First-principles data

| Compound | Space group | System | Method | Remark | Isotropic hyperfine coupling constant a_iso for ¹¹⁵In [MHz] | Axial hyperfine parameter b for indium-115 (with A∥ = a + 2b) [MHz] |
|---|---|---|---|---|---|---|
| bixbyite In2O3 | Ia-3 | C on O's site next to Sn on In's site, charge 0, spin 1/2, on the In site with 6 O at a mean 2.18 Å, about C1 symmetry, nucleus: In with 5 O at 2.12 to 2.29 Å and 1 C at 2.40 Å, 2.4 Å from the atom with the most spin | DD-PBE0 on HSE06 geometries | the isotropic part lacks core polarization | 432 | 44.1 |